amorphous InGaZnO$_{4}$ slab bearing 6.9 OH per square nanometer of surface, band of the antisymmetric C-H stretch of CH2 bonded to C and N (2 modes per cell) at the reacting site before the step O-SiH2(NEt2)* + H2O → O-SiH2(OH)* + HNEt2 (earlier: SiH2(NEt2)2 binds at O-H and loses NEt2 as HNEt2), 1.2 nm² cell | rev-vdW-DF2 (remark: one small patch, and a learned potential made the glass) | bond length averaged over the stretching bonds 1.105 Å
hydroxylated α-cristobalite SiO$_{2}$(101) (single silanols, 4.9 OH/nm²), band of the O-H stretch of weakly hydrogen-bonded OH bonded to Si (the lower in wavenumber of 2 such; 2 modes per cell) at the reacting site before the step O-H* + SiMe3(OEt) → O-SiMe2(OEt)* + CH4, 1.6 nm² cell | r²SCAN+rVV10 | bond length averaged over the stretching bonds 0.968 Å | Cartesian interatomic force constant along the bond 47.1 eV/Å² | length of the H···O hydrogen bond 2.30 Å
saturated AlN(10$\bar{1}$0) with one Al–OH bond per topmost Al and one N–H bond per topmost N, band of the antisymmetric N-C stretch of CH3 bonded to N (3 modes per cell) at the reacting site after the step O-H* + Hf(NMe2)4 → O-Hf(NMe2)3* + HNMe2, 0.9 nm² cell | GGA-PBEsol (remark: the product may have lower forms) | bond length averaged over the stretching bonds 1.443 Å
Si(100)-(2×1) surface made up of H–Si–Si–NH$_{2}$ dimers with all NH$_{2}$ groups on one side of the row, band of the antisymmetric N-H stretch of NH2 bonded to Hf and Si (one mode per cell) at the reacting site after the step N-H* + Hf(NEtMe)4 → N-Hf(NEtMe)3* + HNEtMe, 1.2 nm² cell | GGA-PBEsol (remark: the product may have lower forms) | bond length averaged over the stretching bonds 1.031 Å
Mo(110) (clean), band of the C-H stretch of CH2 bonded to C and two Mo (the lower in wavenumber of 2 such; one mode per cell) at the reacting site after the step Et* → CH2=CH2* + H* (earlier: Et is adsorbed alone), 1.1 nm² cell | r²SCAN+rVV10 (remark: the product may have lower forms) | bond length averaged over the stretching bonds 1.127 Å | Cartesian interatomic force constant along the bond 22.1 eV/Å²
OH-covered monoclinic HfO$_{2}$($\bar{1}$11) (2.3 terminal OH nm⁻², 2.3 bridging OH nm⁻²), band of the symmetric In-C stretch of CH3 bonded to In (one mode per cell) at the reacting site after the step O-H* + InMe3 → O-InMe2* + CH4, 1.3 nm² cell | r²SCAN+rVV10 (remark: the product may have lower forms) | bond length averaged over the stretching bonds 2.158 Å
Ir(111) (clean), band of the symmetric Ir-O stretch of OH bonded to two Ir (one mode per cell) at the reacting site before the step OH* → O* + H* (earlier: OH is adsorbed alone), 1.0 nm² cell | rev-vdW-DF2 | bond length averaged over the stretching bonds 2.157 Å
(2×1) reconstruction of clean Ge(001), band of the antisymmetric As-H stretch of AsH2 bonded to Ge (one mode per cell) at the reacting site after the step AsH3(g) → AsH2* + H* (at the two atoms of one dimer (bare Ge and bare Ge)), 2.6 nm² cell | GGA-PBEsol (remark: the product may have lower forms) | bond length averaged over the stretching bonds 1.537 Å
β-Si3N4(0001) with 6.0 NH2 and 6.0 NH per nm², band of the antisymmetric B-H stretch of BH2 bonded to B and N (2 modes per cell) at the reacting site after the step N-H* + B2H6 → N-B2H5* + H2, 1.5 nm² cell | r²SCAN+rVV10 (remark: the product may have lower forms) | bond length averaged over the stretching bonds 1.199 Å | Cartesian interatomic force constant along the bond 20.3 eV/Å²
Al(111) (clean), band of the antisymmetric Mo-C stretch of C bonded to Mo and O (3 modes per cell) at the reacting site after the step Mo(CO)6 → Mo(CO)5* + CO*, 1.1 nm² cell | GGA-PBEsol (remark: the product may have lower forms) | bond length averaged over the stretching bonds 2.040 Å
hydroxylated α-Al$_{2}$O$_{3}$(0001) surface with 15.3 bridging OH groups per nm², band of the symmetric Si-Cl stretch of Cl bonded to Si (mixed with the motion of the slab's own bonds; one mode per cell) at the reacting site after the step O-H* + SiCl4 → O-SiCl3* + HCl, 1.4 nm² cell | rev-vdW-DF2 (remark: the product may have lower forms) | bond length averaged over the stretching bonds 2.078 Å